Within a dielectric-dependent hybrid+SOC, KNb0.5Sb0.5O3/SrZr0.75Hf0.25O3 on PrScO3(001) is found to have a hole barrier from the first layer into the second of 0.200 eV, a theoretical first layer's gap of 4.169 eV and a theoretical second layer's gap of 6.002 eV.